When Si–N bond rupture upon HF attack on the silicon nitride model compound Si(NH₂)₂F-NHSiH₃ in aqueous media (explicit solvation by 4 further H2O, 1 mol dm⁻³ etchant, by an associative mechanism) is calculated with ωB97M-V/SMD//B3LYP-D4 (remark: this method missed its lab check; probably overstates the barrier, as another protonated group would leave first; ωB97M-V's Si-N barriers are far below those from measured etch rates), the gas-phase electronic part of the Gibbs energy barrier at 25 °C is 84.1 kJ/mol, the continuum solvation part of the Gibbs energy barrier at 25 °C is -25.0 kJ/mol, the zero-point part of the Gibbs energy barrier at 25 °C is -8.4 kJ/mol, the thermal enthalpy part of the Gibbs energy barrier at 25 °C is -5.3 kJ/mol and the entropic (-TΔS) part of the Gibbs energy barrier at 25 °C is 10.7 kJ/mol. When CCCCO(ads) → CCC(ads) + CO(ads) on Mo(110) is calculated with optB88-vdW//rev-vdW-DF2 (remark: not checked against measurements), the reaction energy (each species adsorbed separately) is -0.47 eV. We ran scalar-relativistic PBE0 on the manganese–technetium neutral-atom pair in isolation (lowest electronic state found, relative to the separated-atom limit) (remark: not checked against measurements) and found that its interaction energy (0.6 Å apart) is 974.0 eV, its interaction energy (0.7 Å apart) is 527.5 eV, its interaction energy (0.8 Å apart) is 291.6 eV, its interaction energy (0.9 Å apart) is 166.9 eV, its interaction energy (1 Å apart) is 97.36 eV and its interaction energy (1.1 Å apart) is 56.81 eV. When an In atom (bonded to 4 O; to 5 O without the defect; 3.78 Å from the defect) at an O vacancy (charge 0; the missing O was bonded to 1 In, 1 Ga and 1 Zn; nearest metals Ga at 1.4 Å, Zn at 1.8 Å, In at 2.2 Å, Zn at 3.0 Å and In at 3.5 Å) in amorphous InGaZnO4 of low density (5.24 g/cm³) is calculated with LAK on r²SCAN geometries (remark: such values missed their lab check, which had only other elements; a learned potential made the glass), the quadrupole coupling C_Q of ¹¹⁵In is 193 MHz. We ran DFT-r2SCAN on an isolated [100] nanowire with a diameter of 1.85 nm, made of Ir-Al compound IrAl (Pm3̄m) (60 atoms per unit cell, composition Al₃₀Ir₃₀, T = 300 K, transport along the wire axis) (remark: not checked against measurements; the k-mesh may miscount a channel) and found that its ballistic conductance is 22.0 G₀, its ballistic conductance per cross-sectional area is 0.634 ×10¹⁵ S/m², its ratio to the bulk's ballistic conductance per area is 1.97 and its ratio to the bulk's conductivity (at the same constant relaxation time) is 1.69. We ran rev-vdW-DF2//r²SCAN+rVV10 on the removal of one surface atom as Ni(g) on H/Ni(110) with 8.8 H atoms nm⁻² adsorbed on the originally clean surface (simulation cell with a 0.68 nm² cross-section parallel to the surface) (remark: not checked against measurements; an upper bound; its electronic state is in doubt) and found that its removal energy (at the easiest site found, with any ligands taken from the surface) is 5.15 eV. When a complex of a substitutional N impurity at the O site and a substitutional Li impurity at the Ga site (N(O)–Li(Ga)) in β-Ga₂O₃ (lowest-energy configuration for each charge state) is calculated with DFT-HSE06 (remark: not checked against measurements), the relaxation volume (charge +3, Fermi level at the valence band top) is 8.7 Å³, the relaxation volume (charge +3, Fermi level at the conduction band bottom) is 31.0 Å³, the slope of the formation energy with tensile biaxial strain in the (001) plane (charge +3, Fermi level at the valence band top) is -179 meV/% and the slope of the formation energy with tensile strain under uniaxial stress along [100] (charge +3, Fermi level at the valence band top) is -55 meV/%. We ran HISS on the Zn–vacancy pair (V(Si)–Zn(Si)) in diamond cubic Si (Fd3̄m) (total magnetic moment 1 μB for q = -1 and 2 μB for q = -2, metastable configuration at q = -2) (remark: it has rearranged away from the named sites; the spin is unsure) and found that its mass-weighted displacement ΔQ between the charge states (-1/-2) is 20.99 amu^½ Å and its largest displacement of an atom between the charge states (-1/-2) is 2.53 Å. When a substitutional Hf impurity at the Sn site (Hf(Sn)) in cassiterite (SnO₂) is calculated with DFT-r2SCAN, the Bader charge of the Hf atom (defect charge 0) is 2.77 e. We ran rev-vdW-DF2 on CH₃C(N)NC(CH₂)O* dissociation to CH₃C(N)NC(CH)O* + H* at the (111) surface of copper (remark: not checked against measurements) and found that its reaction energy (each species adsorbed separately) is 0.79 eV. We ran r²SCAN+rVV10 on the reaction [C2H3O2]* + Mo(MeCp)(CO)2(NO) → [C2H3O2]Mo(MeCp)(CO)(NO)* + CO (Mo(MeCp)(CO)2(NO) = dicarbonyl(methylcyclopentadienyl)(nitrosyl)molybdenum) at a full inhibitor layer of acetic acid (bound by AcOH + NH2* → C2H3O2* + NH3; 4.3 per nm²), less one molecule per cell, on amorphous Si3N4 with 4.3 NH2 and 4.3 NH per nm² (1.16 nm² cell) (remark: not checked against measurements; its edge-sharing tetrahedra may be unusually reactive; one patch of a glass that a learned potential made; the slab has a lower form) and found that its transition-state energy (relative to the separated reactants) is 0.81 eV, its activation barrier (from the adsorbed state) is 1.67 eV, its reaction energy (from the separated reactants to the adsorbed products) is 0.47 eV and its reaction energy (from the separated reactants to the separated products) is 0.77 eV. When gaseous Hf(NH2)(NMe2) (name: amido(dimethylamido)hafnium) is calculated with ωB97X-D3(BJ), the Hf-N distance (center to ligand) is 2.008 Å and the N-Hf-N angle is 130 degrees. We ran r²SCAN ΔSCF on r²SCAN+rVV10 geometries on a Ti atom (bonded to 4 N) of gaseous tetrakis(diethylamido)titanium (Ti(NEt2)4) (free molecule) (remark: less sure for a transition metal in a compound) and found that its core-level Ti 2p3/2 binding-energy shift (relative to Ti bonded to 4 Cl in gaseous TiCl4) is -4.58 eV, its initial-state part of the Ti 2p3/2 shift (relative to Ti bonded to 4 Cl in gaseous TiCl4) is -3.92 eV and its final-state (screening) part of the Ti 2p3/2 shift (relative to Ti bonded to 4 Cl in gaseous TiCl4) is -0.66 eV. We ran ωB97X-D3(BJ) on gaseous ZnMe(NiPr2)⁻ (doublet, anion of: (diisopropylamido)(methyl)zinc) (remark: the ion is at best metastable) and found that its zero-point energy is 6.212 eV. We ran rev-vdW-DF2//r²SCAN+rVV10 on the reaction SiH4(g) + NH2* → NH(SiH3)* + H2(g) (exchange with a surface group; the two bonds swap partners) at a surface Ga atom on H-terminated GaN(0001) apart from the reaction site (H on 3 of every 4 surface atoms, including a neighbouring Ga, 1.05 nm² slab cell) (remark: not checked against measurements; the surface rearranged as it relaxed) and found that its adsorption energy before reaction (negative if bound) is -0.50 eV, its reaction energy (from the separated reactants to the separated products) is -0.49 eV, its reaction energy (from the separated reactants to the adsorbed products, before desorption) is -0.67 eV and its desorption energy of the gaseous product is 0.18 eV. When the reaction O-H* + Ru(C6H6)(chd) → O-Ru(C6H6)(chd·H)* (Ru(C6H6)(chd) = (benzene)(1,3-cyclohexadiene)ruthenium) on Cu₂O(100) slab with 5.6 bridge-bonded OH per nm² (native Cu oxide model) (surface cell area 1.43 nm², p = 10 Pa) is calculated with transition-state theory on r²SCAN+rVV10 (remark: this method missed its lab check on sticking probabilities; a lower path may exist; the product can fall back, so it assumes a further step that takes 1 s; with estimated vibrations), the log10 of the net rate per site in s⁻¹, ignoring competing reactions (150 °C) is -9.2, the log10 of the net rate per site in s⁻¹, ignoring competing reactions (250 °C) is -10.1, the log10 of the net rate per site in s⁻¹, ignoring competing reactions (350 °C) is -10.6 and the log10 of the net rate per site in s⁻¹, ignoring competing reactions (450 °C) is -10.9.